Computed values

Calculations on an adlayer of OH on Co/Si-terminated CoSi2(110) (1.21 nm² cell) with rev-vdW-DF2 (remark: the surface itself rearranges; may be far too high, as forms that rebuild the surface were set aside) yield a work function Φ at 14.0 nm⁻² of 3.70 eV and a Δq_Bader per adsorbate (mean, negative for electron gain) at 14.0 nm⁻² of -0.77 e.

With rev-vdW-DF2, we obtain for Si-terminated tetragonal WSi₂(112) with an adlayer of H atoms (A = 1.24 nm²) a work function Φ at 16.9 nm⁻² of 4.91 eV and a Δq_Bader per adsorbate (mean, negative for electron gain) at 16.9 nm⁻² of -0.54 e.